Within PBEsol (partly with r2SCAN force constants) + T-matrix and Boltzmann transport, a Fe substitutional on B (Fe_B) in cubic BAs (charge state +1, free-carrier scattering neglected, defect concentration 1 × 10²⁰ cm⁻³) (remark: the same calculation in r2SCAN missed its lab check on dopants that give free carriers; from a small supercell, whose images affect the defect strongly) is found to have a κL (300 K, boundary MFP 20 nm) of 18.3 W/(m·K), a κL (300 K, boundary MFP 100 nm) of 48.6 W/(m·K) and a κL (300 K, boundary MFP 1000 nm) of 96.3 W/(m·K).

an additional gallium atom in the amorphous Ta₂N matrix (starting positions at the largest voids, after relaxation, mean over sites) was studied in PBEsol on r2SCAN geometries (remark: the same calculation in r2SCAN missed its lab check; a learned potential made the glass; other atoms move most in some hops; single hops understate the barrier to diffusion), where its migration barrier of the lowest-energy single hop, relative to its starting site equals 2.49 eV and its E_sol(TS) of the lowest-barrier hop, ref. bulk Ga equals 2.02 eV.

Within RPBE, an ordered substitutional alloy with Ga occupying 1/2 of the Al sites in AlN in P6₃mc, #186 (wurtzite-derived AlGaN₂ cell in P3m1, no net charge, (0001) planes fully occupied by gallium, shear loading along [1̄21̄0] on (101̄0), relaxed so that only the applied shear stress remains) is found to have a shear component of the Cauchy stress at an imposed shear strain of 1.4% of 1.57 GPa, a shear component of the Cauchy stress at an imposed shear strain of 3.5% of 3.88 GPa, a shear component of the Cauchy stress at an imposed shear strain of 7% of 7.57 GPa, a shear component of the Cauchy stress at an imposed shear strain of 10.5% of 10.9 GPa, a shear component of the Cauchy stress at an imposed shear strain of 14% of 13.8 GPa and a shear component of the Cauchy stress at an imposed shear strain of 17.5% of 16.1 GPa.

Within rev-vdW-DF2, an ordered monolayer of the alkyne C8H6 (R-C≡CH → RCC* + ½ H2, R = phenyl) on (111) face of bare copper (remark: not checked against measurements; a small difference, which magnifies errors) is found to have a differential reaction energy per molecule from 3.64 to 4.55 molecules/nm² (negative = favorable) of -1.1 eV and a differential reaction energy per molecule from 4.55 to 5.21 molecules/nm² (negative = favorable) of -0.4 eV.

the reaction SiH2OC(CH3)(CHC(CH3)(O))* → SiHOC(CH3)(CHC(CH3)(O))* + H* on Sc/Si-terminated ScSi(010) (axes c < a < b) was studied in harmonic transition-state theory on rev-vdW-DF2 (remark: this method missed its lab check on barriers; the program warned about an electronic state; the barrier may be too low, as DFT didn't follow the whole path), where its log₁₀ of the forward rate constant kf (s⁻¹) at 200 °C equals 9.2, its log₁₀ of the forward rate constant kf (s⁻¹) at 300 °C equals 9.8, its log₁₀ of the forward rate constant kf (s⁻¹) at 400 °C equals 10.2 and its log10 kb (s⁻¹ per site, unit coverages) at 300 °C equals 7.1.

Within rev-vdW-DF2, SiF₂/Mo(110), clean surface (0.89 intact molecules per nm²) (remark: the same calculation in r2SCAN+rVV10 missed its lab check) is found to have a ΔE_ads (negative means binding) of -2.41 eV.

Within CCSD(T)//ωB97X-D3(BJ), the F-loss channel forming CH₂⁻ in DEA to gaseous CH₂F (remark: not checked against measurements) is found to have a thermodynamic energy threshold E_thr at 0 K of 4.45 eV.

Within detailed balance with unit sticking on r2SCAN+rVV10//rev-vdW-DF2, SiH(CH3)3 adsorbed on Ru(0001) (remark: the same calculation in rev-vdW-DF2 missed its lab check on binding energies) is found to have a base-10 logarithm of the desorption rate constant in s⁻¹ at 200 °C of 9.6, a base-10 logarithm of the desorption rate constant in s⁻¹ at 300 °C of 10.5 and a base-10 logarithm of the desorption rate constant in s⁻¹ at 400 °C of 11.1.

Within HSE06, LaRh₆Ge₄ in P6̄m2, #187 (geometry optimized at the r²SCAN level) is found to have a G/A (ballistic) across (0001) of 0.393 ×10¹⁵ S/m², a G/A (ballistic) across (101̄0) of 0.272 ×10¹⁵ S/m², a G/A (ballistic) across (112̄0) of 0.275 ×10¹⁵ S/m² and a G/A (ballistic) across (101̄1) of 0.353 ×10¹⁵ S/m².

the titanium–yttrium neutral-atom pair in isolation (zero of energy at infinitely separated atoms, lowest electronic state obtained) was studied in scalar-relativistic MP2 (remark: not checked against measurements), where its pair interaction energy at an interatomic distance of 0.35 Å equals 4109.4 eV, its pair interaction energy at an interatomic distance of 0.4 Å equals 2820.7 eV, its pair interaction energy at an interatomic distance of 0.45 Å equals 2007.1 eV, its pair interaction energy at an interatomic distance of 0.5 Å equals 1477.3 eV, its pair interaction energy at an interatomic distance of 0.6 Å equals 852.5 eV and its pair interaction energy at an interatomic distance of 0.7 Å equals 514.9 eV.

Within r²SCAN, substitutional B (B_Si) in diamond cubic Si (in the q = -1 charge state) (remark: such values missed their lab check; one k-point can split like atoms by about 0.3 eV; the frozen core may make Si's shifts 10 to 20% too large) is found to have a mean initial-state Si 2p binding energy shift of 4 atoms at 2.1 Å from the defect centre, relative to the pristine crystal of -0.32 eV and a mean initial-state Si 2p binding energy shift of 12 atoms at 3.8 Å from the defect centre, relative to the pristine crystal of -0.31 eV.

Within scalar-relativistic r2SCAN, an isolated pair of neutral He and Pt atoms (lowest electronic state found, positive if the Pt end is positive) is found to have a dipole moment at a separation of 0.1 Å of 0.31 D, a dipole moment at a separation of 0.125 Å of 0.32 D, a dipole moment at a separation of 0.15 Å of 0.36 D, a dipole moment at a separation of 0.2 Å of 0.45 D, a dipole moment at a separation of 0.25 Å of 0.56 D and a dipole moment at a separation of 0.3 Å of 0.71 D.

the aqueous half-reaction [CeF4(H2O)4] + e⁻ ⇌ [CeF4(H2O)2]⁻ + 2 H2O was studied in ωB97M-V/SMD//B3LYP-D4 with no outer waters and a literature proton hydration energy (remark: this method missed its lab check; the method's mean absolute error on like measurements is 0.49 V), where its standard reduction potential vs. SHE equals 0.70 V.

Within rev-vdW-DF2, AlCpCl2 adsorbed on Al/Sc-terminated Al3Sc(111) (remark: this method missed its lab check; some starts fell apart, so it may be short-lived) is found to have a binding energy to the surface (negative if bound) of -1.94 eV and a formation energy referenced to solid Al and gas-phase CH₄, HCl and H₂ of 1.71 eV.

A Ni substitutional on C (Ni_C) in TaC in Fm3̄m, #225 was studied in PBEsol on r2SCAN geometries (remark: not checked against measurements), where its Ni impurity formation energy, referenced to bulk Ni and diamond equals 2.29 eV.

the gas-phase EI fragmentation BCl₂(NSi₂H₆) + e⁻ → [NSi₂H₆]⁺ (rearrangement ion) + BCl₂ + 2e⁻ was studied in ωB97M-V//ωB97X-D3(BJ) (remark: not checked against measurements), where its thermodynamic energy threshold E_thr at 0 K equals 11.64 eV.

An isolated 1.28 nm thick (100) slab of NiSi in Pnma, #62 (atomic layers: 20, termination: Si on Ni (both surfaces), as-cut outer layer spacing: 0.87 Å) was studied in r²SCAN, where its electronic density of states at the Fermi energy, N(EF) equals 0.409 states/(eV atom).

the Br-loss channel forming WClBr₂⁻ in DEA to gaseous WClBr₃ was studied in ωB97M-V//ωB97X-D3(BJ) (remark: not checked against measurements), where its thermodynamic energy threshold E_thr at 0 K equals 1.09 eV.

Within RPBE on r2SCAN+rVV10 geometries, one Li atom on free-standing monolayer 1H-MoS2 with three empty S columns about one ring (remark: not checked against measurements) is found to have a cross-layer diffusion barrier starting at the landing site of 2.73 eV.

Within rev-vdW-DF2//r2SCAN+rVV10, the reaction HCl(g) → HCl(surface, split or whole) on Si₀.₅Ge₀.₅(100)-(2×1), with one H on each dimer atom, after adsorbing 1.6 HCl per nm² (1.23 nm^2 surface supercell) (remark: r2SCAN+rVV10 missed its lab check on metals; a rebuilt layer, which a real surface needn't reach; one random arrangement of the alloy) is found to have an average reaction energy from zero to this coverage of -0.90 eV and a mean differential reaction energy over the coverage step from 0.8 per nm² to this coverage of -0.87 eV.

Within r2SCAN+rVV10//rev-vdW-DF2, the reaction CH₃N(a) → CH₃(a) + N(a) on PtSi(011), Si termination, b < a < c axis convention (remark: not checked against measurements; the surface itself rearranges) is found to have a reaction energy for separately adsorbed reactants and products of -0.22 eV.

Within rev-vdW-DF2 on r2SCAN+rVV10 geometries, one triplet O2 molecule in amorphous phosphosilicate with a 1:8 phosphorus-to-silicon atom ratio (represented by Si₃₂P₄O₇₄) (lowest-energy site in one cell, centered 3.27 Å from the nearest atom of the pristine glass, shortest O–O contact 3.20 Å) (remark: not checked against measurements; the glass is a bond-switching model; the search can miss sites where the gas takes an electron or reacts) is found to have a gas insertion energy E_ins (w.r.t. the free gas, negative for binding) of -0.27 eV.

Within r²SCAN, an O atom (bonded to 4 Ga; 2.21 Å from the defect) at an O vacancy holding two H (charge 0; as two H on metals; the missing O was bonded to 3 Ga; nearest metals Ga at 1.7 Å, Ga at 1.9 Å, Ga at 2.1 Å, Ga at 2.9 Å and Ga at 3.2 Å) in Ga₂O₃ in the amorphous state (remark: such values missed their lab check; a learned potential made the glass) is found to have a C_Q(¹⁷O) of 3.79 MHz and an asymmetry parameter η of the electric field gradient tensor of 0.09.

A carbon divacancy (V_C–V_C) in 4H-SiC in P6₃mc, #186 (4H polytype, charge -1, spin 1/2, on the quasi-cubic site of C and the quasi-cubic site of C, about C1 symmetry, nucleus: Si with 2 C at 2.14 to 2.16 Å and 3 Si at 2.33 to 2.45 Å, 3.91 Å from the atom with the most spin) was studied in HSE06, where its net unpaired spin inside the atomic Voronoi polyhedron equals 0.023 electrons, its Ns↑ − Ns↓ in the atom's PAW sphere equals 0.007 electrons and its Nd↑ − Nd↓ in the atom's PAW sphere equals 0.002 electrons.